DFT results

| Formula | Theory | Remark | Result |
|---|---|---|---|
| the reaction C2H6* → 2 CH3* on Si-terminated ZrSi2(021) (axes c < a < b) | r²SCAN+rVV10//rev-vdW-DF2 | the same calculation in rev-vdW-DF2 missed its lab check | activation barrier relative to the adsorbed reactant 2.07 eV; transition-state energy relative to the gas-phase reactant 1.86 eV |
| CH₃N(C)CH₂(a) → CH₃N(C)CH(a) + H(a) on the Ni(111) facet | rev-vdW-DF2 | this method missed its lab check | activation barrier relative to the adsorbed reactant 0.71 eV |
| CH₃CH₂CH₃* decomposition to CH₃CHCH₃* + H* on the Si termination of C49-TiSi₂(021) in the a < c < b cell setting | r²SCAN+rVV10//rev-vdW-DF2 | the same calculation in rev-vdW-DF2 missed its lab check | activation barrier relative to the adsorbed reactant 1.40 eV; transition-state energy relative to the gas-phase reactant 1.12 eV |
| BNB(a) → BN(a) + B(a) on the Ru(0001) facet | RPBE//rev-vdW-DF2 | - | activation barrier relative to the adsorbed reactant 1.61 eV |
| dissociation of TaNI₂* into TaNI* and I* on N-terminated ε-TaN(101̄1) | rev-vdW-DF2 | this method missed its lab check; an earlier saddle may be higher | activation barrier relative to the adsorbed reactant 0.02 eV |
| SiHCH₂CHCH₂(a) → CH₂CHCH₂(a) + SiH(a), NiSi(111), Ni/Si termination | rev-vdW-DF2 | this method missed its lab check; the surface itself rearranges | activation barrier relative to the adsorbed reactant 0.89 eV |
| the reaction W((CH3)3CN)2(N(CH3)2)* → W((CH3)3CN)2* + N(CH3)2* on Si-terminated tetragonal WSi2(112) | rev-vdW-DF2 | this method missed its lab check; the barrier may be too low, as DFT didn't follow the whole path | activation barrier relative to the adsorbed reactant 0.32 eV |
| decomposition of surface-bound CH₃CH to CH₃C* and H* on Ru/Si-terminated CsCl-type RuSi (110) | rev-vdW-DF2 | this method missed its lab check | activation barrier relative to the adsorbed reactant 0.16 eV |
| reaction MoI* → Mo* + I* on Mo/N-terminated β-Mo2N(001) | rev-vdW-DF2 | this method missed its lab check | activation barrier relative to the adsorbed reactant 0.15 eV |
| reaction Ni(EtCp)2* → Ni(cyclo[C(CHCH3)CHCHCHCH])(EtCp)* + H* on Ni-terminated δ-Ni2Si(100) (axes b < a < c) | RPBE//rev-vdW-DF2 | - | activation barrier relative to the adsorbed reactant 0.57 eV; transition-state energy relative to the gas-phase reactant 0.23 eV |
| the reaction cyclo[CH(O)CH2CH2CHCHCH2CH2CH]* → cyclo[CCH2CH2CHCH(O)CH2CH2CH]* + H* on Ir(211) | r²SCAN+rVV10//rev-vdW-DF2 | the same calculation in rev-vdW-DF2 missed its lab check; the top lies below the separated reactants or products | activation barrier relative to the adsorbed reactant -0.01 eV |
| CH₃CO(a) → CH₃C(a) + O(a) on the Cu(111) facet | RPBE//rev-vdW-DF2 | - | activation barrier relative to the adsorbed reactant 1.95 eV |